At the r²SCAN+D3(BJ)-ATM level, monoclinic Bi₂Si₂O₇(110) surface (C2/m) (5.6 Å thick layer) shows a surface energy per unit area of 0.83 J m⁻². At the TM level, monoclinic Sc₃Hf₂ZrN₆(010) surface (C2/m) (4.8 Å thick layer) (remark: doubtful: it includes the strain energy of another functional's geometry) shows a surface energy per unit area of 3.44 J m⁻². According to r²SCAN, the (11-20) surface of SrCuO6I (P312) (5.1 Å film) has a surface energy per unit area of 1.10 J m⁻². At the LDA level, the (11-20) surface of YTlGeBr6 (P312) (3.6 Å film) (remark: doubtful: it includes the strain energy of another functional's geometry) shows a surface energy per unit area of 0.26 J m⁻².